DFT results

La2Rh4P3 (I-4m2)
functional: r2SCAN meta-GGA
equilibrium crystal shape (ECS) elongation: 1
equilibrium morphology flatness: 1.066
average surface energy γ_avg of the Wulff particle: 1.30 J/m²
energy of formation for a particle 5 nanometres in size: -1.053 eV atom⁻¹
sphericity of the Wulff shape: 0.92